First-principles data

rev-vdW-DF2//r²SCAN+rVV10 predicts that the reaction Hf(MeCp)2Me2 → Hf(MeCp)2Me* + Me* (Hf(MeCp)2Me2 = dimethylbis(methylcyclopentadienyl)hafnium) on hydroxylated monoclinic ZrO<sub>2</sub> (-111) surface with a bridging OH density of 4.5 nm⁻² (1.33 nm² periodic slab model) (remark: not checked against measurements) has a reaction energy (from the separated reactants to the adsorbed products, with the surface annealed) of -1.07 eV. rev-vdW-DF2 predicts that the band of the symmetric Si-C stretch of CH3 bonded to Si (mixed with the rock of CH3 bonded to Si; motion of the slab's own bonds; one mode per cell) on amorphous SiO2 with 4.1 Si-CH3 per nm² (slab model with a cell area of 1.5 nm²) (remark: not checked against measurements; one small patch, and a learned potential made the glass; less sure, as it couples to atoms that were held) has an infrared intensity (per cell, field normal to the surface) of 2.5 km/mol. transition-state theory on r²SCAN+rVV10 gives the reaction Ta(NtBu)(NMe2)3 → Ta(NtBu)(NMe2)2* + NMe2* (Ta(NtBu)(NMe2)3 = (tert-butylimido)tris(dimethylamido)tantalum) at a full inhibitor layer of (dimethylamino)trimethylsilane (bound by SiMe3(NMe2) → SiC5H14N* + ½ H2; 1.9 per nm²) on clean Ru(0001) (at a gas pressure of 10 Pa, in a 1.57 nm² simulation cell) (remark: not checked against measurements; from a constrained structure, not a true saddle; the inhibitors move aside, over an unknown barrier; with estimated vibrations) a log10 of the prefactor of the reaction from the adsorbed state in s⁻¹ (250 °C) of 9.3 and a log10 of the rate constant of the reaction from the adsorbed state in s⁻¹ (250 °C) of -7.9. hybrid DFT (HSE06) predicts that a lithium-on-zinc substitution adjacent to the hydrogen interstitial in InGaZnO<sub>4</sub> (IGZO) in P2/m (Ga and Zn ordered in rows, charge +1, spin 1/2, about C1 symmetry, nucleus: O with 2 Ga at 1.97 to 1.98 Å and 1 Li at 2.01 Å, with the most spin) has a net p spin on the atom (in its PAW sphere) of 0.646 electrons. r²SCAN-D4//ωB97X-D3(BJ) predicts that the splitting of a free MgF<sub>2</sub> molecule into neutral MgF and F fragments (remark: not checked against measurements) has a bond dissociation energy at 0 K of 5.86 eV. r²SCAN ΔSCF on r²SCAN+rVV10 geometries predicts that a C atom (in C3H9Si; bonded to 3 H and Si, and to W of the surface; one of 2 alike) of the adsorbed product of the step SiMe3(NMe2) → SiMe3* + NMe2* on bare W(110) (coverage 0.88 per nm²) (remark: its lab check passed, but had no case like this; the product may have lower forms) has a core-level C 1s binding energy (from the Fermi level, calibrated to one measured line) of 283.95 eV. transition-state theory on HSE06-D3(BJ)//r²SCAN+rVV10 gives the reaction [CH3O3S]* + HfCl4 → Cl* + [CH3O3S]HfCl3 at a full inhibitor layer of methanesulfonic acid (bound by MeSO3H + NH2* → CH3SO3* + NH3; 3.4 per nm²) on amorphous Si<sub>3</sub>N<sub>4</sub> film surface with NH<sub>2</sub> and NH site densities of 4.3 and 4.3 nm⁻², respectively (at a gas pressure of 10 Pa, in a 1.16 nm² simulation cell) (remark: not checked against measurements; from a constrained structure, not a true saddle; its edge-sharing tetrahedra may be unusually reactive; one patch of a glass that a learned potential made; the slab has a lower form; with estimated vibrations) a Arrhenius activation energy of the reaction from the adsorbed state (250 °C) of 1.94 eV, a log10 of the rate constant of the reaction from the adsorbed state in s⁻¹ (250 °C) of -5.6, a log10 of the reverse rate constant in s⁻¹ (250 °C) of 2.7 and a log10 of the reaction probability per collision (250 °C) of -8.5. RPBE on rescaled r²SCAN geometries gives a self-supporting film (orientation (111), thickness 1.76 nm) of Rh (rhodium) in Fm-3m (8 atomic layers thick, top surface covered by an ordered oxygen overlayer at 8 atoms nm⁻²) (remark: not checked against measurements; for the clean film: the relaxation wasn't fully converged) an adsorption energy per O atom (against ½ O2, negative if bound, without zero-point energy) of -1.56 eV. harmonic transition-state theory on RPBE//rev-vdW-DF2 predicts that the surface dissociation step AlH<sub>3</sub>Cl* + * → AlH<sub>3</sub>* + Cl* on Al/Ni-terminated NiAl(110) (remark: no saddle was found on the path) has a log10 of the forward rate constant in s⁻¹ (200 °C) of 4.6, a log10 of the forward rate constant in s⁻¹ (300 °C) of 6.2 and a log10 of the forward rate constant in s⁻¹ (400 °C) of 7.3. r²SCAN+rVV10 predicts that the reaction MoCl5 → MoCl4* + Cl* at a full inhibitor layer of ethanol (bound by EtOH → C2H5O* + ½ H2; 6.7 per nm²) on bare TiN(100) (1.78 nm² cell) (remark: an unconfirmed saddle) has a reacting Mo-Cl distance at the transition state of 2.79 Å and a reacting Cl-Ti distance at the transition state of 2.47 Å. PBEsol on HSE06 geometries gives the model's 2 In atoms bonded to two As, one H and one O in the InAs in a stack of HfO<sub>2</sub> on InAs(001) with In termination (remark: atoms' shifts narrowly missed their lab check; one small model of the interface) a mean initial-state In 3d binding-energy shift (relative to the mean line inside the InAs) of -0.32 eV, a lowest initial-state In 3d binding-energy shift (relative to the mean line inside the InAs) of -0.33 eV and a highest initial-state In 3d binding-energy shift (relative to the mean line inside the InAs) of -0.31 eV. ωB97M-V/SMD//B3LYP-D4 predicts that the second intermediate in the aqueous cleavage of the Ge-N bond of Ge(OH)3-NH2 (a cluster model of the oxidised surface of a nitride of Ge) by F⁻ (3 further explicit waters, etchant at 1 mol/L, associative path; at this point: adduct) has a Ge-N Wiberg bond order (bond to the leaving group) of 0.47, an intrinsic atomic orbital charge on the central Ge of 1.73 e, an intrinsic atomic orbital charge on the leaving N of -0.76 e and a Ge-F Wiberg bond order (new bond) of 0.48.